Computed values

At the PBE0-D3(BJ)//ωB97X-D3(BJ) level, the post-reaction complex of the ligand exchange TaF₅ + SiH₂I₂ → TaF₄I + SiH₂FI in the gas phase (singlet) (remark: not checked against measurements) shows a ΔH(298 K) relative to separated reactants of -27.5 kJ/mol.